First-principles data

An H atom (of a hydroxyl; nearest O at 0.967 and 2.37 Å; its O has Zn at 1.98 Å (which has 4 O), In at 2.15 Å (5 O), In at 2.31 Å (4 O)) at interstitial H (charge -1; as a hydroxyl; nearest metals Zn at 2.5 Å, In at 2.7 Å, In at 2.7 Å, Zn at 3.1 Å and In at 3.3 Å) in amorphous InGaZnO4 of low density (5.24 g/cm³) was studied in LAK on r2SCAN geometries (remark: such values missed their lab check, which had only other elements; a learned potential made the glass; it may ionize in a larger cell; metals trap two of the electrons, and in HSE06 such forms are almost never as stable as charge +1; includes a lasting rearrangement of the glass), where its C_Q(²H) equals 0.297 MHz and its EFG asymmetry parameter η equals 0.00.